Calculations on a NiCoSi₂(010) slab (Pmc2₁) (17.3 Å slab) with DFT-PBEsol yield a work function of 4.24 eV.